YbFeB4 (space group Pbam) / r2SCAN meta-GGA / ⟨q_Bader⟩(Yb): 1.52 e / ⟨q_Bader⟩(Fe): 0.49 e / ⟨q_Bader⟩(B): -0.50 e
Zr5Ru4Rh (space group P4/mmm) / r2SCAN meta-GGA / ⟨q_Bader⟩(Zr): 1.55 e / ⟨q_Bader⟩(Ru): -1.55 e / ⟨q_Bader⟩(Rh): -1.55 e
Sr2Ag2Sn (space group C2/c) / r2SCAN meta-GGA / ⟨q_Bader⟩(Sr): 1.34 e / ⟨q_Bader⟩(Ag): -0.78 e / ⟨q_Bader⟩(Sn): -1.12 e
Y5Mg16Cu5 (space group Cmcm) / r2SCAN meta-GGA / ⟨q_Bader⟩(Y): 1.46 e / ⟨q_Bader⟩(Mg): 0.52 e / ⟨q_Bader⟩(Cu): -3.12 e